Simulation summary

compound	symmetry	system	functional	result
Ni4Pd3In3	P2/m	-	r²SCAN	density 9.422 g/cm³; mean distance to the nearest neighbour 2.561 Å; lattice constant a 5.218 Å; lattice constant b 3.798 Å; lattice constant c 8.097 Å; β of the conventional cell 99.30 °
Pd₄Al	I4/m	-	MS-PBEl	energy of formation -0.55 eV per atom
TiNb5Co4Ni2	Imm2	-	GGA-PBEsol	density of states within about 0.4 eV of the Fermi level 0.994 states/eV per atom
Mn2GeSe4	I-42m	-2.4% uniaxial strain along [001]	GGA-PBEsol	mean electron mass 0.87 electron masses